crystal & case & theory & remark & result \\
\hline
α-cristobalite SiO2(101) with 4.9 single silanols per nm² & etch step (*O)2SiF2 + H2O(g) + H2O(g) → (*O)SiF2(OH) + *OH + H2O(g) (H2O breaking the Si-O back bond, with a second H2O as the proton's relay; once the site has reacted with 1 HF), 1.63 nm² cell & HSE06-D3(BJ)//r2SCAN+rVV10 with a ωB97M-V cluster correction & not checked against measurements & co-adsorption energy of both molecules before reaction (negative if bound) -1.36 eV; reaction energy (from the separated reactants to the separated products) -0.19 eV; reaction energy (from the separated reactants to the adsorbed products, before desorption) -0.75 eV; desorption energy of the gaseous product 0.56 eV \\
H-terminated Si(100)-(2×1), one H per dimer atom & etch step (*Si)SiF3 + HF(g) + NH3(g) → *SiH + NH3(g) + SiF4(g) (HF breaking the last Si-Si back bond, with NH3 as the proton's relay; once the site has reacted with 2 HF), 1.18 nm² cell & ωB97M-V//r2SCAN+rVV10 & not checked against measurements & co-adsorption energy of both molecules before reaction (negative if bound) -0.91 eV; reaction energy (from the separated reactants to the separated products) -1.46 eV; reaction energy (from the separated reactants to the adsorbed products, before desorption) -1.99 eV; desorption energy of both gaseous products 0.53 eV \\
β-Si3N4(0001) with 6.0 NH2 and 6.0 NH per nm² & etch step (*N)2(*NH)TiF + HF(g) + H2O(g) → (*N)2TiF2···*NH2 + H2O(g) (HF adding across the Ti-N back bond (to *NH), with H2O as the proton's relay; Ti in place of the reacting Si atom), 1.50 nm² cell & RPBE//r2SCAN+rVV10 & not checked against measurements & co-adsorption energy of both molecules before reaction (negative if bound) -0.73 eV; reaction energy (from the separated reactants to the separated products) -0.35 eV; reaction energy (from the separated reactants to the adsorbed products, before desorption) 0.10 eV; desorption energy of the gaseous product -0.45 eV \\
Si₀.₅Ge₀.₅(100) 2×1 with a single H bonded to each dimer atom & etch step (*Ge)2(*SiH)GeH + HF(g) + HF(g) → (*Ge)2(*SiH)GeF + HF(g) + H2(g) (HF replacing H, with a second HF as the proton's relay), 1.22 nm² cell & RPBE//r2SCAN+rVV10 & not checked against measurements; one random arrangement of the alloy & co-adsorption energy of both molecules before reaction (negative if bound) -0.05 eV; reaction energy (from the separated reactants to the separated products) -0.32 eV; reaction energy (from the separated reactants to the adsorbed products, before desorption) -0.42 eV; desorption energy of both gaseous products 0.10 eV \\
Ge(100)-(2×1):H with one H per dimer atom & etch step (*Ge)2(*GeH)GeH + HF(g) + H2O(g) → (*Ge)2GeHF + *GeH2 + H2O(g) (HF breaking the Ge-Ge dimer bond, with H2O as the proton's relay), 1.28 nm² cell & HSE06-D3(BJ)//r2SCAN+rVV10 & not checked against measurements & co-adsorption energy of both molecules before reaction (negative if bound) -0.72 eV; reaction energy (from the separated reactants to the separated products) -0.23 eV; reaction energy (from the separated reactants to the adsorbed products, before desorption) -0.54 eV; desorption energy of the gaseous product 0.31 eV \\